NiZnSn8 (C222), (100) surface, 9.7 Å film by DFT (PBEsol) => average DOS within approximately ±0.2 eV of the Fermi level 0.491 states/eV per atom
tantalum vanadium carbide (Ta2VC3) (Immm) by DFT (PBEsol) => average DOS within approximately ±0.2 eV of the Fermi level 0.427 states/eV per atom
C14 HfAl2 (P63/mmc), (10-10) surface, 9.0 Å film by DFT-LDA => average DOS within approximately ±0.2 eV of the Fermi level 0.499 states/eV per atom
hafnium nickel silicide (HfNiSi2) (Pmn2_1), (100) facet, 5.7 Å thick film by DFT (PBEsol) => average DOS within approximately ±0.2 eV of the Fermi level 0.598 states/eV per atom
iron mononitride, slab cut parallel to the (110) plane, thickness ≈ 9 Å by revPBE => average DOS within approximately ±0.2 eV of the Fermi level 0.664 states/eV per atom
hafnium tantalum niobium carbide (Hf2TaNbC4) (P4/mmm), (110) facet, 4.6 Å thick film by RPBE (remark: doubtful) => average DOS within approximately ±0.2 eV of the Fermi level 0.344 states/eV per atom
intermetallic FeCo2(001) surface (I4/mmm), 21.3 Å thick film by DFT (PBEsol) => average DOS within approximately ±0.2 eV of the Fermi level 1.030 states/eV per atom, spin polarization around the Fermi energy -63.25 %, largest local spin magnetic moment μ_spin 2.549 Bohr magnetons
tantalum tungsten titanium carbide (Ta4WTiC6) (C2/m), (010) facet, 4.7 Å thick film by r²SCAN+rVV10 => average DOS within approximately ±0.2 eV of the Fermi level 0.596 states/eV per atom
TiSiGe(110) surface (F222), 8.4 Å thick film by DFT (PBEsol) => average DOS within approximately ±0.2 eV of the Fermi level 0.566 states/eV per atom
palladium ditelluride (P-3m1) by WC => average DOS within approximately ±0.2 eV of the Fermi level 0.499 states/eV per atom
1T-titanium ditelluride, ultrathin sheet, 2 ML by optB86b-vdW => average DOS within approximately ±0.2 eV of the Fermi level 0.471 states/eV per atom
AuGaTe2 (P3m1) by optB88-vdW => average DOS within approximately ±0.2 eV of the Fermi level 0.335 states/eV per atom
hcp ruthenium(10-10) surface (P6_3/mmc), 18.6 Å thick film by DFT (PBEsol) => average DOS within approximately ±0.2 eV of the Fermi level 1.040 states/eV per atom
millerite (nickel(II) sulfide) (R3m), (11-20) facet, 9.4 Å thick film by DFT (r2SCAN) (remark: doubtful) => average DOS within approximately ±0.2 eV of the Fermi level 0.400 states/eV per atom
lanthanum iron silicide (LaFeSi) (P4/nmm), (100) facet, 4.0 Å thick film by r²SCAN+rVV10 => average DOS within approximately ±0.2 eV of the Fermi level 0.463 states/eV per atom, spin polarization around the Fermi energy -64.01 %, largest local spin magnetic moment μ_spin 1.657 Bohr magnetons
chromium(111) surface (Im-3m), 6.5 Å thick film by AM05 => average DOS within approximately ±0.2 eV of the Fermi level 1.301 states/eV per atom
NbSiAs(100) surface (P4/nmm), 5.3 Å thick film by DFT (PBE) => average DOS within approximately ±0.2 eV of the Fermi level 0.868 states/eV per atom
vanadium manganese phosphide (VMnP) (P4/nmm), (100) facet, 3.5 Å thick film by DFT (PBE) => average DOS within approximately ±0.2 eV of the Fermi level 1.155 states/eV per atom, spin polarization around the Fermi energy -13.40 %, largest local spin magnetic moment μ_spin 3.258 Bohr magnetons
B1 indium monoselenide(110) surface, 8.4 Å thick film by PW91 => average DOS within approximately ±0.2 eV of the Fermi level 0.203 states/eV per atom
titanium oxybromide (Pmmn), ultrathin sheet, number of layers: 1 by DFT (r2SCAN) => average DOS within approximately ±0.2 eV of the Fermi level 0.527 states/eV per atom
face-centered cubic gold by DFT (PBEsol) => average DOS within approximately ±0.2 eV of the Fermi level 0.285 states/eV per atom, average Fermi velocity 13.39 10⁵ m/s
intermetallic RuCuAl2(110) surface (P4/mmm), 8.6 Å thick film by DFT-LDA => average DOS within approximately ±0.2 eV of the Fermi level 0.396 states/eV per atom
GeIn2Te4 (R-3m) by rev-vdW-DF2 => average DOS within approximately ±0.2 eV of the Fermi level 0.298 states/eV per atom
marcasite iron ditelluride(010) surface, 15.6 Å thick film by DFT-LDA (remark: doubtful) => average DOS within approximately ±0.2 eV of the Fermi level 0.758 states/eV per atom